Simulation summary

crystal & space group & system & method & result \\
\hline
corundum-type rhodium(III) oxide & - & (0001)-plane biaxial strain: +1.6%, cell clamped out of plane & PBE & frequency of the lowest Γ-point optical mode (negative values denote imaginary frequencies) 180.5 1/cm \\
ordered Ga0.5Al0.5P0.5Sb0.5 & R3m & +1% (0001) biaxial strain & PBE & frequency of the lowest Γ-point optical mode (negative values denote imaginary frequencies) 70.61 1/cm \\
Ga2SiTe & P3m1 & +1% (0001) biaxial strain & PBE+D3(BJ) & frequency of the lowest Γ-point optical mode (negative values denote imaginary frequencies) 42.33 1/cm \\
PtAuZn2Ge2 & R-3m & - & SevenNet-l3i5 (machine-learned potential) & frequency of the lowest Γ-point optical mode (negative values denote imaginary frequencies) 23.71 1/cm \\
tantalum vanadium carbide (Ta5VC6) & Pmmm & - & PET-MAD-S 1.6 (machine-learned potential) & frequency of the lowest Γ-point optical mode (negative values denote imaginary frequencies) 65.99 1/cm \\
wurtzite AlAs & P63mc & - & PET-OMat-S (machine-learned potential) & frequency of the lowest Γ-point optical mode (negative values denote imaginary frequencies) 73.11 1/cm \\
MgZnO2 & R3m & -4.5% biaxial strain in the (0001) plane & PBE & frequency of the lowest Γ-point optical mode (negative values denote imaginary frequencies) 102.2 1/cm; mean electronic dielectric constant ε∞ 3.759; directionally averaged long-wavelength refractive index 1.939 \\
magnesium copper oxide (Mg2Cu3O5) & Imm2 & - & MACE-MPA-0 (machine-learned potential) & frequency of the lowest Γ-point optical mode (negative values denote imaginary frequencies) 59.71 1/cm \\
ordered Si0.5Ge0.5 & P-6m2 & +0.8% strain applied along the [11-20] axis & GFN1-xTB (tight binding) & frequency of the lowest Γ-point optical mode (negative values denote imaginary frequencies) 47.43 1/cm \\
ordered In0.5Ga0.5N & P-4m2 & (001)-plane biaxial strain: +1%, cell clamped out of plane & r2SCAN+D4 & frequency of the lowest Γ-point optical mode (negative values denote imaginary frequencies) 152.2 1/cm \\
Heusler LuCu2In & Fm-3m & at 5 GPa & PET-MAD-S 1.6 (machine-learned potential) & frequency of the lowest Γ-point optical mode (negative values denote imaginary frequencies) 133.2 1/cm \\
Al2NP & R3m & - & PET-OMat-S (machine-learned potential) & frequency of the lowest Γ-point optical mode (negative values denote imaginary frequencies) 157.6 1/cm \\